We ran DFT-r2SCAN on TaCo (P4/nmm) and found that its D$_{calc}$ is 13.66 g/cc, its mean nearest-neighbour (NN) spacing is 2.598 Å, its a-axis lattice constant is 3.083 Å, its c-axis lattice parameter is 6.135 Å and its average of the 14 shortest interatomic distances from the Co site is 2.804 Å.
When Nb$_3$Zr$_3$VBi$_2$ (P$\bar{6}$2m) is calculated with PET-OMat-S (machine-learned potential), the bulk modulus B is 106 GPa.
When In$_2$Al$_4$PSb$_5$ (Cm) ((001) biaxial strain, ε = -2.4%) is calculated with ωB97X, the theoretical E$_g$ (direct) is 5.314 eV.
We ran BEEF-vdW on Cu3Au-type VIr$_3$ (at a pressure of 2 GPa) and found that its bulk modulus B is 318 GPa.
We ran HSE06+D3(BJ) on TiMo2Se6 (P3m1) (+1.8% shear strain between [1-100] and [11-20]) and found that its theoretical band gap E$_g$ is 0.0 eV.
When Rh2Cu4Al9 (P-3m1) is calculated with DFT-r2SCAN, the average volume per atom is 15 Å^3/atom.
We ran N12 on half-Heusler ErNiBi (F-43m) and found that its average volume per atom is 22 Å^3/atom.
When Zr$_3$IrCoNiAl$_3$ (P$\bar{6}$2c) is calculated with DFT-PBEsol, the formation enthalpy is -0.7 eV atom⁻¹.
We ran evGW0@PBEsol on Pb$_3$CdSe$_4$ (Amm2) (at a pressure of 2 GPa) and found that its theoretical band gap E$_g$ is 0.7 eV.
We ran DFT-PBEsol on FeNi$_2$Ag (P4/mmm) and found that its average volume per atom is 12 Å^3/atom.
We ran DFT-r2SCAN on MgHf3N4 (I4/mmm) and found that its a-axis lattice constant is 4.464 Å, its c-axis lattice parameter is 8.975 Å, its D$_{calc}$ is 11.44 g/cc, its mean nearest-neighbour (NN) spacing is 2.227 Å, its shortest Mg–neighbor distance in the first coordination shell is 2.218 Å and its maximum distance from Mg to its first-shell neighbors is 2.232 Å.
When Sc₄AsTeSeS (P2/m) (at the lattice parameters of Sc₄SbTeSeS) is calculated with DFT-r2SCAN, the mean nearest-neighbour (NN) spacing is 2.716 Å and the average of the 6 shortest interatomic distances from the As site is 2.744 Å.